ZrHf₃Se₇Te (space group No. 156)
functional: optB86b-vdW
average DOS within approximately ±0.4 eV of the Fermi level: 0.192 states/eV per atom